Simulation summary

1. monoclinic In$_{3}$GaN$_{2}$As$_{2}$ (Cm, #8): GAM θ$_{D}$ from the mean sound velocity 305.3 K
2. orthorhombic TaWRu$_{4}$ (Cmmm, #65): PBEsol θ$_{D}$ from the mean sound velocity 299.3 K
3. MgZn7S8 (P3m1): PBEsol θ$_{D}$ from the mean sound velocity 347.3 K
4. Na2CuAg3Cl6 (C2): PBEsol θ$_{D}$ from the mean sound velocity 106.4 K
5. orthorhombic In$_{4}$BAs$_{5}$ (Imm2, #44): SevenNet-l3i5 (machine-learned potential) θ$_{D}$ from the mean sound velocity 217.7 K
6. trigonal Cs$_{6}$OTeS (P3m1, #156): optPBE-vdW θ$_{D}$ from the mean sound velocity 118.8 K
7. orthorhombic NbMo$_{2}$Rh (Ama2, #40): PBEsol θ$_{D}$ from the mean sound velocity 416.7 K
8. monoclinic Ga$_{2}$TaNbO$_{8}$ (P2, #3): HSE06 θ$_{D}$ from the mean sound velocity 541.1 K
9. trigonal SiGe$_{4}$C (P3m1, #156): LDA θ$_{D}$ from the mean sound velocity 443.9 K
10. tetragonal ScAgGa$_{2}$ (P4/mmm, #123): PBEsol θ$_{D}$ from the mean sound velocity 329.5 K
11. Cd3HgSn4S4 (Cm): PET-OMat-S (machine-learned potential) θ$_{D}$ from the mean sound velocity 135.3 K
12. tetragonal Sr$_{4}$SSe$_{3}$ (P4/mmm, #123): r2SCAN θ$_{D}$ from the mean sound velocity 285.9 K
13. tetragonal AgMg$_{2}$AlS$_{4}$ (I-42m, #121): PBEsol θ$_{D}$ from the mean sound velocity 306.9 K
14. triclinic Zn$_{4}$Hf$_{3}$SnO$_{12}$ (P-1, #2): MACE-MPA-0 (machine-learned potential) θ$_{D}$ from the mean sound velocity 474.4 K
15. WNb2Al (P4/mmm): PBEsol θ$_{D}$ from the mean sound velocity 361.4 K
16. Al2STe2 (Imm2): HISS θ$_{D}$ from the mean sound velocity 229.4 K
17. tetragonal LaTeF (P4/nmm, #129): r2SCAN θ$_{D}$ from the mean sound velocity 265.9 K
18. orthorhombic KAlH$_{2}$ (Cmcm, #63): PBEsol θ$_{D}$ from the mean sound velocity 345.4 K
19. Li2BaCaAs2 (P-3m1): optB88-vdW θ$_{D}$ from the mean sound velocity 332.6 K
20. tetragonal MgCuZn$_{2}$ (P4/mmm, #123): PBEsol θ$_{D}$ from the mean sound velocity 317.8 K
21. tetragonal Zr$_{2}$NiZn (P4/mmm, #123): PBEsol θ$_{D}$ from the mean sound velocity 260.6 K
22. orthorhombic Ga$_{3}$AlSbAs$_{3}$ (Pmm2, #25): MACE-MPA-0 (machine-learned potential) θ$_{D}$ from the mean sound velocity 277.4 K
23. tetragonal NbPt (P4/mmm, #123): LDA θ$_{D}$ from the mean sound velocity 388.9 K
24. cubic Ba$_{2}$ScZrO$_{6}$ (Fm-3m, #225): r2SCAN θ$_{D}$ from the mean sound velocity 505.7 K
25. rhombohedral NaFeSe$_{3}$ (R-3, #148): PBEsol θ$_{D}$ from the mean sound velocity 156.3 K
26. tetragonal ZnInGaTe$_{4}$ (I-4, #82): PBEsol θ$_{D}$ from the mean sound velocity 190.2 K
27. tetragonal MgZn$_{4}$O$_{5}$ (I-4m2, #119): PBEsol θ$_{D}$ from the mean sound velocity 415.1 K
28. tetragonal CdZn$_{4}$SSe$_{4}$ (I-4m2, #119): PBEsol θ$_{D}$ from the mean sound velocity 260.8 K
29. Al4P2AsSb (Pmm2): GFN1-xTB (tight binding) θ$_{D}$ from the mean sound velocity 342.1 K
30. orthorhombic CsTlCu$_{2}$Cl$_{4}$ (I222, #23): PBEsol θ$_{D}$ from the mean sound velocity 88.85 K
31. hexagonal CsZnP (P-6m2, #187): HSE06 θ$_{D}$ from the mean sound velocity 252.8 K
32. Ge2P3N (P21): PET-OMAD-S (machine-learned potential) θ$_{D}$ from the mean sound velocity 398.6 K